DFT results

Q: What does TM give for Y₄BiAsO₄ in Cmmm (remark: doubtful: the cell and its end members may not have kept one structure)?
A: The mixing energy relative to Y₂BiO₂ and Y₂AsO₂ in the I4/mmm structure is 12.27 meV/atom.